The (11-20) surface of BaVF6 [R-3m] (3.7 Å film) was studied in DFT-PBEsol, where its work function equals 5.23 eV. NbPd<sub>6</sub>Cu [P4/mmm] was studied in BEEF-vdW, where its density of states within about 0.4 eV of the Fermi level equals 0.744 states/eV per atom.